First-principles data

Compound, Theory, Lowest q = 0 optical phonon frequency ν_opt (minus sign if imaginary) [cm-1]
cubic BTO, PBE, -246.7